First-principles data

According to r²SCAN, MoRu3 in P6_3/mmc has an electrons per atom (filled shells, Mo 4d) of 5.1, a band centre from the Fermi level (filled shells, Mo 4d) of -2.76 eV, an electrons per atom (filled shells, Ru 4d) of 7.2 and a band centre from the Fermi level (filled shells, Ru 4d) of -2.85 eV.